{"compound": "tungsten dioxydifluoride (WO₂F₂)", "space_group": "Cc, #9", "system": "free-standing 2D crystal, 1 layer", "method": "rev-vdW-DF2", "ionization energy [eV]": 9.0}
{"compound": "ZnCd₅S₅Te", "space_group": "P3m1, #156", "system": "Ga on the Cd site (site 1 of 5), 1 in 20", "method": "SCAN+rVV10", "remark": "doubtful: the moment doesn't fit the electron count, so bands are partly filled on this k-mesh", "net spin magnetization integrated over the cell [μB]": 0.556, "maximum site-projected spin moment [μB]": 0.098}